DFT results

Q: What does DFT (PBE) give for Ge<sub>2</sub>Bi<sub>2</sub>Te<sub>5</sub> (Cm, No. 8)?
A: The theoretical band gap is 0.21 eV.

Task: estimate the GW (G₀W₀@PBE) result for GaYN<sub>2</sub> (Cm, No. 8).
Answer: theoretical band gap 2.30 eV